1. orthorhombic Mn₂CaNAs in Cmcm, neutral Mn-on-As antisite defect (MnAs), 30-atom cell, from the pure elements: r2SCAN+rVV10 formation enthalpy 4.0 eV